Hg₂SiO₄ (space group Pnma, orthorhombic), gap: HSE06, wavelength: 589, thickness: 500 by r²SCAN with independent particles and HSE06's gap, at long wavelengths -> long-wave refractive index by independent particles 1.929, long-wave birefringence by independent particles 0.111; vs measured: Hg2SiO4 (phase not stated): refractive index 1.95 (at 589 nm, greatest principal value)
thallium fluoride (Tl₃F₅) (space group Pnma, orthorhombic), gap: G0W0, wavelength: 589, thickness: 500 by r²SCAN with independent particles and G0W0's gap, at long wavelengths -> long-wave refractive index by independent particles 1.786, long-wave birefringence by independent particles 0.010
KAlTe2 (space group I4/mcm), gap: HSE06, wavelength: 589, thickness: 500 by r²SCAN with independent particles and HSE06's gap, at long wavelengths -> long-wave refractive index by independent particles 2.33, long-wave birefringence by independent particles 0.193
strontium vanadium oxide (SrV₂O₅) (space group Pmmn, orthorhombic), gap: own, wavelength: 633, thickness: 200 by r²SCAN+U with independent particles and r²SCAN+U's gap, at long wavelengths -> long-wave refractive index by independent particles 2.13, long-wave birefringence by independent particles 0.149
NaLuGeO₄ (space group Pnma, orthorhombic), gap: HSE06, wavelength: 589, thickness: 500 by r²SCAN with independent particles and HSE06's gap, at long wavelengths -> long-wave refractive index by independent particles 1.733, long-wave birefringence by independent particles 0.025
cassiterite (SnO₂), gap: G0W0, wavelength: 589, thickness: 500 by r²SCAN with independent particles and G0W0's gap, at long wavelengths -> long-wave refractive index by independent particles 1.91, long-wave birefringence by independent particles 0.077; vs measured: refractive index 2.006 (rutile), size of the birefringence 0.0973 (cassiterite, at 578 nm, 289 K)
Ga2Te5 (space group C2/m), gap: own, wavelength: 589, thickness: 500 by r²SCAN+rVV10 with independent particles and r²SCAN+rVV10's gap, at long wavelengths -> long-wave refractive index by independent particles 3.763, long-wave birefringence by independent particles 1.012
Cs₂IrOCl₅ (space group Cmcm, orthorhombic), gap: HSE06, wavelength: 589, thickness: 500 by r²SCAN with independent particles and HSE06's gap, at long wavelengths -> long-wave refractive index by independent particles 1.85, long-wave birefringence by independent particles 0.063
iron titanium oxide (Fe₇Ti₃O₁₅) (space group P1̄, triclinic), gap: own, wavelength: 589, thickness: 50 by r²SCAN+U with independent particles and r²SCAN+U's gap, at long wavelengths -> long-wave refractive index by independent particles 2.47, long-wave birefringence by independent particles 0.197
perovskite CdTiO₃ (space group Pnma, orthorhombic), gap: HSE06, wavelength: 589, thickness: 500 by r²SCAN with independent particles and HSE06's gap, at long wavelengths -> long-wave refractive index by independent particles 2.36, long-wave birefringence by independent particles 0.016
scandium aluminum oxide (Sc₃Al₅O₁₂) (space group Ia3̄d, cubic), gap: G0W0, wavelength: 193, thickness: 500 by r²SCAN with independent particles and G0W0's gap, at long wavelengths -> long-wave refractive index by independent particles 1.785, long-wave birefringence by independent particles 0.000
magnesium cadmium telluride (Mg₂CdTe₃) (space group Cc, monoclinic), gap: HSE06, wavelength: 589, thickness: 30 by r²SCAN with independent particles and HSE06's gap, at long wavelengths -> long-wave refractive index by independent particles 2.39, long-wave birefringence by independent particles 0.008
magnesium zinc sulfide (MgZn₂S₃) (space group Cmc2₁, orthorhombic), gap: G0W0, wavelength: 589, thickness: 500 by r²SCAN+rVV10 with independent particles and G0W0's gap, at long wavelengths -> long-wave refractive index by independent particles 2.12, long-wave birefringence by independent particles 0.015
Cs2ReCl6 (space group Fm-3m), gap: HSE06, wavelength: 589, thickness: 500 by r²SCAN+rVV10 with independent particles and HSE06's gap, at long wavelengths -> long-wave refractive index by independent particles 1.84, long-wave birefringence by independent particles 0.005
calcium gallium oxide (Ca₃Ga₂O₆) (space group P2₁, monoclinic), gap: HSE06, wavelength: 205, thickness: 500 by r²SCAN with independent particles and HSE06's gap, at long wavelengths -> long-wave refractive index by independent particles 1.72, long-wave birefringence by independent particles 0.040
NiV2O4(SeO3)2 (space group P-1), gap: own, wavelength: 496, thickness: 200 by r²SCAN+U with independent particles and r²SCAN+U's gap, at long wavelengths -> long-wave refractive index by independent particles 2.39, long-wave birefringence by independent particles 0.287
Ga₂GeTe (space group I4̄2d, tetragonal), gap: HSE06, wavelength: 589, thickness: 500 by r²SCAN with independent particles and HSE06's gap, at long wavelengths -> long-wave refractive index by independent particles 3.57, long-wave birefringence by independent particles 0.022
CoTi2O5 (space group Cmcm), gap: HSE06, wavelength: 589, thickness: 500 by r²SCAN+U with independent particles and HSE06's gap, at long wavelengths -> long-wave refractive index by independent particles 2.21, long-wave birefringence by independent particles 0.116
DyAlCO (space group P6₃mc, hexagonal), gap: own, wavelength: 589, thickness: 500 by r²SCAN with independent particles and r²SCAN+rVV10's gap, at long wavelengths -> long-wave refractive index by independent particles 2.65, long-wave birefringence by independent particles 0.247
yttrium scandium oxide (YScO₃) (space group P6₃cm, hexagonal), gap: HSE06, wavelength: 589, thickness: 500 by r²SCAN with independent particles and HSE06's gap, at long wavelengths -> long-wave refractive index by independent particles 1.92, long-wave birefringence by independent particles 0.033
HgZn2Se3 (space group Cc), gap: own, wavelength: 589, thickness: 500 by r²SCAN with independent particles and r²SCANh's gap, at long wavelengths -> long-wave refractive index by independent particles 2.68, long-wave birefringence by independent particles 0.037
tungsten oxide (WO₃) (space group P2₁/c, monoclinic), gap: own, wavelength: 589, thickness: 500 by r²SCAN with independent particles and r²SCANh's gap, at long wavelengths -> long-wave refractive index by independent particles 2.28, long-wave birefringence by independent particles 0.146; vs measured: WO3 (amorphous): refractive index 2.19 (film, at 550 nm, sputtered without substrate bias, low packing density)
barium bismuth oxide (BaBi₂O₆) (space group P3̄1m, trigonal), gap: HSE06, wavelength: 589, thickness: 500 by r²SCAN with independent particles and HSE06's gap, at long wavelengths -> long-wave refractive index by independent particles 1.97, long-wave birefringence by independent particles 0.064
Sr2TmNbO6 (space group Imm2), gap: G0W0, wavelength: 193, thickness: 500 by r²SCAN with independent particles and G0W0's gap, at long wavelengths -> long-wave refractive index by independent particles 1.95, long-wave birefringence by independent particles 0.004